First-principles data

Within r2SCAN, the (110) zincblende BeS surface is found to have a VBM depth below vacuum of 6.74 eV.
Within r2SCAN, the (110) ScGaTeO6 surface (space group P4_2nm) is found to have a VBM depth below vacuum of 7.45 eV.
Within r2SCAN, the (101) surface of Sr3Ir2O8 (space group P21/m) is found to have a VBM depth below vacuum of 3.24 eV.
Within r2SCAN, the (011) BaZn2O3 surface (space group Immm) is found to have a VBM depth below vacuum of 3.28 eV.
the (001) Ge17Se3 surface (space group Pmma) was studied in r2SCAN, where its VBM depth below vacuum equals 4.60 eV.
Within r2SCAN, the (0001) surface of Na3TaNb2O6 (space group P-6m2) is found to have a VBM depth below vacuum of 2.52 eV.
Within r²SCAN+rVV10, the (10-12) CaMgTe2 surface (space group P-3m1) is found to have a VBM depth below vacuum of 4.65 eV.
Within r²SCAN+rVV10, the (100) surface of PtSnSe (space group P213) is found to have a VBM depth below vacuum of 5.22 eV.
the (001) CaMnSn surface (space group P4/nmm) was studied in r2SCAN, where its VBM depth below vacuum equals 2.64 eV.
Within r²SCAN+rVV10, the (0001) Na4CaBi2 surface (space group R-3m) is found to have a VBM depth below vacuum of 2.78 eV.
The (01-15) surface of Bi2Hg3O6 (space group R-3c) was studied in r²SCAN+rVV10, where its VBM depth below vacuum equals 5.56 eV.
the (0001) As2Te2O9 surface (space group R-3c) was studied in r2SCAN, where its VBM depth below vacuum equals 5.86 eV.